DFT results

Compound	Space group	Case	Method	Remark	Result
4H-SiC	P63mc	O on C's site next to O on C's site, 4H polytype, charge +1, spin 1/2, on the hexagonal site of C and the hexagonal site of C, about C1 symmetry	PBEsol on HSE06 geometries	this charge is never the stable one	net unpaired spin on all carbon atoms combined 0.26 electrons; net unpaired spin on all oxygen atoms combined 0.08 electrons; net unpaired spin on all silicon atoms combined 0.67 electrons
β-Si3N4	P63/m	C on Si's site next to P on Si's site, charge 0, spin 1/2, about C1 symmetry	DFT-HSE06	-	net unpaired spin on all carbon atoms combined 0.65 electrons; net unpaired spin on all nitrogen atoms combined 0.20 electrons; net unpaired spin on all phosphorus atoms combined 0.01 electrons; net unpaired spin on all silicon atoms combined 0.14 electrons
quartz (silica)	P3221	C_{O}-Cu_{i} complex, defect charge 0, electron spin 1/2, point symmetry ~C1	PBEsol on HSE06 geometries	-	net unpaired spin on all carbon atoms combined 0.64 electrons; net unpaired spin on all copper atoms combined 0.17 electrons; net unpaired spin on all oxygen atoms combined 0.13 electrons; net unpaired spin on all silicon atoms combined 0.06 electrons
silicon	-	C_{Si}-H_{i} complex, S = 1/2 center, net charge 0, symmetry ~C3v	DD-PBE0 on HSE06 geometries	-	net unpaired spin on all carbon atoms combined 0.06 electrons; net unpaired spin on all hydrogen atoms combined 0.12 electrons; net unpaired spin on all silicon atoms combined 0.82 electrons
ordered Hf0.5Zr0.5O2	Pc	C_{O} center, polar orthorhombic phase, alternating Hf/Zr (001) layers, charge state +1, S = 1/2, O site coordinated by 2 Hf and 2 Zr (average distance 2.19 Å), approximately C1 symmetry	DFT-HSE06	this charge is never the stable one	net unpaired spin on all carbon atoms combined 0.64 electrons; net unpaired spin on all hafnium atoms combined 0.10 electrons; net unpaired spin on all oxygen atoms combined 0.25 electrons; net unpaired spin on all zirconium atoms combined 0.00 electrons
zinc blende Si0.5Ge0.5	-	C_{i} center, ordered alloy, q = -1, S = 1/2, near-Cs symmetry	r2SCAN on HSE06 geometries	-	net unpaired spin on all carbon atoms combined 0.02 electrons; net unpaired spin on all germanium atoms combined 0.67 electrons; net unpaired spin on all silicon atoms combined 0.31 electrons
monoclinic hafnia	-	C_{O}-Si_{Hf} complex, +1 charge state, spin-1/2, at the O site with 4 Hf neighbors at an average distance of 2.20 Å, near-C1 symmetry	PBEsol on HSE06 geometries	this charge is never the stable one	net unpaired spin on all carbon atoms combined 0.68 electrons; net unpaired spin on all hafnium atoms combined 0.05 electrons; net unpaired spin on all oxygen atoms combined 0.24 electrons; net unpaired spin on all silicon atoms combined 0.03 electrons
carbon	Fd-3m	Cu_{C} center, charge -1, spin 1, about C2v symmetry	PBEsol on HSE06 geometries	-	net unpaired spin on all carbon atoms combined 1.45 electrons; net unpaired spin on all copper atoms combined 0.55 electrons
monoclinic gallium(III) oxide	-	C_{O}-H_{i} complex, net charge 0, electron spin 1/2, host O site with 3 bonds to Ga averaging 1.91 Å, symmetry close to Cs	DD-PBE0 on HSE06 geometries	this charge is never the stable one	net unpaired spin on all carbon atoms combined 0.62 electrons; net unpaired spin on all gallium atoms combined 0.11 electrons; net unpaired spin on all hydrogen atoms combined 0.05 electrons; net unpaired spin on all oxygen atoms combined 0.21 electrons
magnesium oxide	-	C_{O} center, charge state +3, total spin 1/2, point group approx. Cs	r2SCAN on HSE06 geometries	this charge is never the stable one	net unpaired spin on all carbon atoms combined 0.62 electrons; net unpaired spin on all magnesium atoms combined 0.10 electrons; net unpaired spin on all oxygen atoms combined 0.28 electrons